Computed values

Formula	Space group	System	Method	Remark	Result
Al2PSb(11-20) slab	P3m1, #156	8.2 Å thick film	PBEsol	-	mean nearest-neighbor separation 2.416 Å; film thickness measured between the outermost atomic centers 7.291 Å; minimum distance between any two atoms 2.317 Å
RbC8	P6/mmm	(10-10) surface, 17.2 Å film	PBE	-	mean nearest-neighbor separation 1.619 Å; film thickness measured between the outermost atomic centers 18.15 Å; minimum distance between any two atoms 1.431 Å
MoWGeSi3(0 1 0) slab	Amm2, #38	9.1 Å thick film	r2SCAN	-	mean nearest-neighbor separation 2.532 Å; film thickness measured between the outermost atomic centers 7.297 Å; minimum distance between any two atoms 2.475 Å
trigonal Te(0001) slab	P3_121, #152	7.9 Å thick film	PBEsol	doubtful	mean nearest-neighbor separation 2.896 Å; minimum distance between any two atoms 2.896 Å